Calculated properties

Calculations on InBi (P4/nmm) (+0.75% shear strain between [100] and [001]) with HSE06 (remark: without LO-TO splitting) yield an ω_max(Γ) of 129 cm⁻¹.
With HSE06, we obtain for B19 TiPt (Pmma, orthorhombic) (+2.25% shear strain between [100] and [010]) (remark: without LO-TO splitting) an ω_max(Γ) of 261 cm⁻¹.
With EAM (force field), we obtain for AgTi4 (I4/mmm, tetragonal) (remark: without LO-TO splitting) an ω_max(Γ) of 270 cm⁻¹.
With PBEsol, we obtain for CaO2 (C2/c, monoclinic) (+3% uniaxial strain along [010], other dimensions held) (remark: without LO-TO splitting) an ω_max(Γ) of 880 cm⁻¹.
With r2SCAN+D3(BJ), we obtain for ZrTiTe4 (C2/m, monoclinic) (at 3 GPa) (remark: without LO-TO splitting) an ω_max(Γ) of 267 cm⁻¹.
With r2SCAN, we obtain for MgSc2Hf (P4/mmm, tetragonal) (remark: without LO-TO splitting) an ω_max(Γ) of 248 cm⁻¹.
With PBEsol, we obtain for BaEu4Y (P4/mmm, tetragonal) (remark: without LO-TO splitting) an ω_max(Γ) of 109 cm⁻¹.
Calculations on Be3MgSeTe3 (R3m) with r2SCAN (remark: without LO-TO splitting) yield an ω_max(Γ) of 532 cm⁻¹.